Computed values

formula, system, method, remark, result
amorphous gallium zinc oxide with an atomic Ga:Zn ratio of 2:1, "O atom (bonded to 2 Ga and 1 Zn; 2.99 Å from the defect) at an O vacancy holding two H (charge 0; as two H on metals; the missing O was bonded to 3 Ga; nearest metals Ga at 1.8 Å, Ga at 2.1 Å, Ga at 2.2 Å, Zn at 3.4 Å and Ga at 3.5 Å)", DFT (r2SCAN), such values missed their lab check; a learned potential made the glass, quadrupole coupling C_Q of ¹⁷O 4.69 MHz; field-gradient asymmetry η 0.54
amorphous In-Ga-Zn oxide (In:Ga:Zn = 3:2:1), "O atom (bonded to 3 In and 1 Ga at 1.87 to 2.37 Å), defect-free, quenched sample 6", LAK on r²SCAN geometries, such values missed their lab check; a learned potential made the glass, quadrupole coupling C_Q of ¹⁷O 2.80 MHz
non-crystalline In–Ga–Zn oxide with [In]:[Ga]:[Zn] = 2:3:1, "O atom (bonded to 2 In and 1 Ga; 2.35 Å from the defect) at an O vacancy (charge 0; the missing O was bonded to 2 In, 1 Ga and 1 Zn; nearest metals Zn at 1.6 Å, Ga at 1.7 Å, In at 2.4 Å, In at 2.6 Å and In at 3.5 Å)", HSE06 on r²SCAN geometries, such values missed their lab check; a learned potential made the glass, quadrupole coupling C_Q of ¹⁷O 5.49 MHz
amorphous gallium zinc oxide with an atomic Ga:Zn ratio of 1:1, "O atom (neighbours Ga at 1.86 Å (which has 4 O), Ga at 1.86 Å (5 O), Zn at 2.21 Å (4 O), Zn at 2.27 Å (5 O); 2.61 Å from the defect) at an O vacancy (charge +2; the missing O was bonded to 2 Ga and 1 Zn; nearest metals Zn at 1.5 Å, Ga at 2.1 Å, Ga at 2.9 Å, Zn at 3.1 Å and Ga at 3.3 Å)", DFT (r2SCAN), "such values missed their lab check; a learned potential made the glass; includes a lasting rearrangement of the glass; the sign means little, as η is near 1", quadrupole coupling C_Q of ¹⁷O -3.67 MHz; field-gradient asymmetry η 1
Ga₂O₃ with an amorphous structure, "O atom (bonded to 3 Ga; 2.66 Å from the defect) at interstitial H (charge -1; as a hydroxyl; nearest metals Ga at 2.3 Å, Ga at 2.5 Å, Ga at 2.7 Å, Ga at 2.8 Å and Ga at 3.0 Å)", LAK on r²SCAN geometries, such values missed their lab check; a learned potential made the glass; metals trap two of the electrons; includes a lasting rearrangement of the glass, quadrupole coupling C_Q of ¹⁷O 5.19 MHz
non-crystalline In–Ga–Zn oxide with [In]:[Ga]:[Zn] = 1:2:1, "O atom (bonded to 1 Ga and 2 Zn; 2.76 Å from the defect) at an O vacancy holding one H (charge -1; as H on metal; the missing O was bonded to 1 In, 1 Ga and 1 Zn; nearest metals Zn at 1.7 Å, Ga at 1.9 Å, In at 2.6 Å, Ga at 3.0 Å and Ga at 3.4 Å)", LAK on r²SCAN geometries, "such values missed their lab check; a learned potential made the glass; it may ionize in a larger cell; metals trap two of the electrons, and in HSE06 such forms are almost never as stable as charge +1", quadrupole coupling C_Q of ¹⁷O 5.11 MHz
amorphous In-Ga-Zn oxide (In:Ga:Zn = 10:1:1), "O atom (bonded to 3 In and 2 Zn; to 3 In and 1 Zn without the defect; 3.06 Å from the defect) at interstitial H (charge -1; as a hydroxyl; nearest metals Ga at 2.4 Å, In at 2.6 Å, In at 2.7 Å, In at 2.7 Å and In at 3.2 Å)", DFT (r2SCAN), "such values missed their lab check; a learned potential made the glass; metals trap two of the electrons, and in HSE06 such forms are almost never as stable as charge +1; includes a lasting rearrangement of the glass; the sign means little, as η is near 1", quadrupole coupling C_Q of ¹⁷O -1.94 MHz; field-gradient asymmetry η 1
amorphous In-Ga oxide (In:Ga = 1:1), "O atom (bonded to 3 In and 1 Ga; to 3 In without the defect; 2.24 Å from the defect) at an O vacancy with one H 2.1 Å away (charge -1; as H on metal; the missing O was bonded to 2 In and 1 Ga; the metals nearest to the vacant site are Ga at 1.6 Å, In at 2.0 Å, In at 2.2 Å, In at 3.7 Å and Ga at 3.7 Å)", DFT (r2SCAN), "such values missed their lab check; a learned potential made the glass; it may ionize in a larger cell; metals trap two of the electrons, and in HSE06 such forms are almost never as stable as charge +1", quadrupole coupling C_Q of ¹⁷O 2.57 MHz; field-gradient asymmetry η 0.39
non-crystalline In–Ga–Zn oxide with [In]:[Ga]:[Zn] = 3:1:1, "O atom (bonded to 2 In and 1 Ga; 1.75 Å from the defect) at interstitial H (charge +1; as a hydroxyl; nearest metals In at 2.6 Å, Ga at 2.7 Å, In at 2.7 Å, In at 2.9 Å and In at 3.0 Å)", HSE06 on r²SCAN geometries, such values missed their lab check; a learned potential made the glass, quadrupole coupling C_Q of ¹⁷O 2.49 MHz
amorphous indium zinc oxide with an atomic In:Zn ratio of 1:2, "O atom (bonded to 2 In and 2 Zn at 1.96 to 2.16 Å), sample 3, generated by quenching, no defect introduced", r²SCAN with semicore states, such values missed their lab check; a learned potential made the glass, quadrupole coupling C_Q of ¹⁷O 1.78 MHz
amorphous indium gallium oxide with an atomic In:Ga ratio of 1:5, "O atom (bonded to 3 Ga at 1.78 to 2.03 Å), sample 3, generated by quenching, no defect introduced", r²SCAN with semicore states, such values missed their lab check; a learned potential made the glass, quadrupole coupling C_Q of ¹⁷O 4.85 MHz
amorphous indium zinc oxide with an atomic In:Zn ratio of 5:1, "O atom (bonded to 2 In and 1 Zn; 2.90 Å from the defect) at an O vacancy holding one H (charge +1; as H on metal; the missing O was bonded to 2 In and 2 Zn; nearest metals Zn at 1.9 Å, In at 2.2 Å, In at 2.3 Å, Zn at 2.7 Å and In at 3.8 Å)", LAK on r²SCAN geometries, such values missed their lab check; a learned potential made the glass, quadrupole coupling C_Q of ¹⁷O 4.59 MHz
non-crystalline In–Ga–Zn oxide with [In]:[Ga]:[Zn] = 1:3:6, "O atom (neighbours Ga at 1.95 Å (which has 5 O), In at 2.10 Å (5 O), Zn at 2.13 Å (4 O), Zn at 2.13 Å (4 O); 3.1 Å from the defect) at an O vacancy holding one H (charge +1; as H on metal; the missing O was bonded to 3 In and 1 Zn; nearest metals In at 2.2 Å, In at 2.5 Å, Zn at 2.5 Å, In at 2.5 Å and In at 3.0 Å)", HSE06 on r²SCAN geometries, such values missed their lab check; a learned potential made the glass, quadrupole coupling C_Q of ¹⁷O -2.28 MHz; field-gradient asymmetry η 0.20
non-crystalline In–Ga–Zn oxide with [In]:[Ga]:[Zn] = 4:1:1, "O atom (bonded to 4 In; 3.42 Å from the defect) at an O vacancy with one H 3.5 Å away (charge -1; as H on metal; the missing O was bonded to 2 In and 1 Ga; the metals nearest to the vacant site are In at 1.7 Å, In at 1.8 Å, In at 2.1 Å, In at 3.0 Å and In at 3.6 Å)", LAK on r²SCAN geometries, "such values missed their lab check; a learned potential made the glass; it may ionize in a larger cell; metals trap two of the electrons, and in HSE06 such forms are almost never as stable as charge +1; the sign means little, as η is near 1", quadrupole coupling C_Q of ¹⁷O 2.77 MHz
non-crystalline In–Ga–Zn oxide with [In]:[Ga]:[Zn] = 1:4:1, "O atom (bonded to 1 In and 2 Ga; 3.18 Å from the defect) at interstitial H (charge -1; as a hydroxyl; nearest metals Ga at 2.3 Å, Zn at 2.6 Å, Ga at 2.6 Å, In at 2.8 Å and Zn at 2.9 Å)", HSE06 on r²SCAN geometries, "such values missed their lab check; a learned potential made the glass; metals trap two of the electrons, and in HSE06 such forms are almost never as stable as charge +1; includes a lasting rearrangement of the glass", quadrupole coupling C_Q of ¹⁷O 5.23 MHz
amorphous In-Ga oxide (In:Ga = 2:1), "O atom (bonded to 3 In and 1 Ga; 3.78 Å from the defect) at an O vacancy holding one H (charge +1; as H on metal; the missing O was bonded to 4 In; nearest metals In at 2.0 Å, In at 2.2 Å, In at 2.3 Å, In at 2.6 Å and In at 3.6 Å)", HSE06 on r²SCAN geometries, such values missed their lab check; a learned potential made the glass, quadrupole coupling C_Q of ¹⁷O -2.00 MHz
amorphous indium zinc oxide with an atomic In:Zn ratio of 2:1, "O atom (bonded to 2 In and 2 Zn; 3.86 Å from the defect) at an O vacancy with one H 3.8 Å away (charge -1; as H on metal; the missing O was bonded to 3 In and 1 Zn; the metals nearest to the vacant site are Zn at 1.8 Å, In at 1.8 Å, In at 2.2 Å, Zn at 2.9 Å and In at 3.2 Å)", HSE06 on r²SCAN geometries, "such values missed their lab check; a learned potential made the glass; it may ionize in a larger cell; metals trap two of the electrons, and in HSE06 such forms are almost never as stable as charge +1", quadrupole coupling C_Q of ¹⁷O 2.36 MHz
non-crystalline In–Ga–Zn oxide with [In]:[Ga]:[Zn] = 1:3:2, "O atom (bonded to 1 In and 2 Ga; 3.64 Å from the defect) at interstitial H (charge +1; as a hydroxyl; nearest metals Ga at 2.3 Å, Ga at 2.4 Å, Zn at 2.5 Å, Zn at 2.9 Å and Ga at 3.1 Å)", LAK on r²SCAN geometries, such values missed their lab check; a learned potential made the glass; includes a lasting rearrangement of the glass, quadrupole coupling C_Q of ¹⁷O 2.73 MHz
amorphous indium gallium oxide with an atomic In:Ga ratio of 1:2, "O atom (bonded to 2 In and 1 Ga; 3.94 Å from the defect) at interstitial H (charge +1; as a hydroxyl; nearest metals Ga at 2.3 Å, In at 2.4 Å, In at 2.6 Å, Ga at 2.7 Å and In at 2.9 Å)", DFT (r2SCAN), such values missed their lab check; a learned potential made the glass, quadrupole coupling C_Q of ¹⁷O 6.10 MHz; field-gradient asymmetry η 0.08
amorphous indium zinc oxide with an atomic In:Zn ratio of 1:5, "O atom (bonded to 2 In and 2 Zn; 2.67 Å from the defect) at an O vacancy holding one H (charge -1; as H on metal; the missing O was bonded to 2 In and 2 Zn; nearest metals Zn at 1.8 Å, Zn at 2.0 Å, In at 2.3 Å, In at 2.7 Å and Zn at 3.4 Å)", LAK on r²SCAN geometries, "such values missed their lab check; a learned potential made the glass; it may ionize in a larger cell; metals trap two of the electrons, and in HSE06 such forms are almost never as stable as charge +1; the sign means little, as η is near 1", quadrupole coupling C_Q of ¹⁷O -2.00 MHz
amorphous gallium zinc oxide with an atomic Ga:Zn ratio of 1:5, "O atom (bonded to 4 Zn at 1.94 to 2.06 Å) (the lower in coupling of 2 such), sample 4, generated by quenching, no defect introduced", LAK on r²SCAN geometries, "such values missed their lab check; a learned potential made the glass; the sign means little, as η is near 1", quadrupole coupling C_Q of ¹⁷O -2.80 MHz
amorphous indium zinc oxide with an atomic In:Zn ratio of 1:1, "O atom (bonded to 4 In; 3.80 Å from the defect) at interstitial H (charge +1; as a hydroxyl; nearest metals Zn at 2.5 Å, Zn at 2.5 Å, In at 2.7 Å, In at 3.0 Å and In at 3.0 Å)", HSE06 on r²SCAN geometries, such values missed their lab check; a learned potential made the glass, quadrupole coupling C_Q of ¹⁷O -3.68 MHz
amorphous In-Ga-Zn oxide (In:Ga:Zn = 2:1:3), "O atom (bonded to 1 In, 1 Ga and 1 Zn; 2.87 Å from the defect) at an O vacancy (charge 0; the missing O was bonded to 2 In, 1 Ga and 1 Zn; nearest metals In at 2.3 Å, In at 2.4 Å, Zn at 2.5 Å, Ga at 3.0 Å and Zn at 3.2 Å)", DFT (r2SCAN), such values missed their lab check; a learned potential made the glass, quadrupole coupling C_Q of ¹⁷O 5.08 MHz; field-gradient asymmetry η 0.57
amorphous indium gallium oxide with an atomic In:Ga ratio of 3:1, "O atom (bonded to 3 In at 2.03 to 2.16 Å), sample 6, generated by quenching, no defect introduced", LAK on r²SCAN geometries, such values missed their lab check; a learned potential made the glass, quadrupole coupling C_Q of ¹⁷O 5.42 MHz